formula & symmetry & method & result \\
\hline
CoNi2Cu2 & P-3m1 & DFT (r2SCAN) & quadrupole coupling size (Ni) 0.796 MHz; highest NQR line (Ni) 0.398 MHz; field gradient Vzz (Cu) -0.19 ×10²¹ V/m²; field gradient's asymmetry (Cu) 0.00; quadrupole coupling size (Cu) 1.03 MHz; highest NQR line (Cu) 0.514 MHz \\
C34H20F4O2 & P-1 & r2SCAN+rVV10 & shear modulus 5.3 GPa; Young's modulus 14.0 GPa; Poisson ratio 0.33; density 1.54 g/cm³; hydrostatic bulk modulus 12.7 GPa; universal anisotropy index 21 \\
RbSrVBr6 & P-31c & r2SCAN+U+rVV10 & volume 36 Å³/atom \\
NbCo2B4 & Immm & DFT (r2SCAN) & permittivity at 633 nm (ε1) 1.1; permittivity at 633 nm (ε2) 25 \\
Ni9InGa2 & P4/mmm & DFT (r2SCAN) & width of hyperbolic range 0.00 eV; mean interband ε2 from 800 to 2500 nm 56 \\
ZrRhGa5 & P4/mmm & DFT (r2SCAN) & colour CIELAB (L*) 77; colour CIELAB (a*) 0.00; colour CIELAB (b*) 0.00; colour CIELAB (C*) 1 \\
Sr2CuO2Cl & R-3m & hybrid DFT (HSE06) & theoretical band gap 4.2 eV \\
Zr6PtGa & Pm-3 & DFT (r2SCAN) & states at the Fermi level per eV per atom of its element (Zr 4d) 1.27; states at the Fermi level per eV per atom of its element (Pt 5d) 0.23; states at the Fermi level per eV per atom of its element (Ga 4s) 0.038; states at the Fermi level per eV per atom of its element (Ga 4p) 0.17 \\
AuAsTeO6 & P-31c & DFT (r2SCAN) & formation energy -0.8 eV/atom \\
Ra2CeReO6 & Fm-3m & hybrid DFT (HSE06) & theoretical band gap 1.3 eV \\
MoCrRuPt & Pmmm & DFT (r2SCAN) & states at the Fermi level per eV per atom of its element (Mo 4d) 0.78; states at the Fermi level per eV per atom of its element (Cr 3d) 0.82; states at the Fermi level per eV per atom of its element (Ru 4d) 0.71; states at the Fermi level per eV per atom of its element (Pt 5d) 0.22 \\
RbLiHgSe2 & I-4m2 & r2SCAN+rVV10 & mean Bader basin volume (Rb) 28.4 Å³; mean Bader basin volume (Li) 3.8 Å³; mean Bader basin volume (Hg) 26.3 Å³; mean Bader basin volume (Se) 36.6 Å³ \\